rev-vdW-DF2 run on AlClI adsorbed on the (110) facet of Al3Ti with Al as the terminating layer finished: d_min(Al–Ti), adsorbate Al to surface Ti = 2.58 Å, shortest bond from adsorbate Al to surface Al = 2.87 Å, d_min(Cl–Al), adsorbate Cl to surface Al = 2.60 Å, d_min(I–Al), adsorbate I to surface Al = 3.04 Å, Al-Cl bond length of the adsorbed species = 2.26 Å, Al-I bond length of the adsorbed species = 2.63 Å